Simulation summary

| compound | space group | case | functional | strain normal to the (0001) plane [%] |
|---|---|---|---|---|
| InGaAsSb | P3m1 | -1% biaxial strain in the (0001) plane | DFT-PBE | 0.465 |
| CdSnSb2 (cadmium tin antimonide) | R3m | -1.5% equibiaxial strain in (0001) | DFT-PBEsol | 1.278 |
| ZrVWC2 (zirconium vanadium tungsten carbide) | R3m | -1.2% equibiaxial strain in (0001) | DFT-PBEsol | 0.906 |
| Sc2In2Al3N7 (scandium indium aluminum nitride) | R3m | +1.5% equibiaxial strain in (0001) | DFT-PBEsol | -0.595 |
| MnBi | P63/mmc | +1.2% biaxial strain in the (0001) plane | DFT-PBEsol | -0.987 |
| ZnLa2P2Te | P-6m2 | -0.75% equibiaxial strain in (0001) | DFT-PBE | 0.623 |
| NbWS2Te2 | P-6m2 | -3.6% equibiaxial strain in (0001) | rev-vdW-DF2 | 1.240 |
| Al8Te4Se3S | P3m1 | -1.2% equibiaxial strain in (0001) | r2SCAN+D3(BJ) | 0.681 |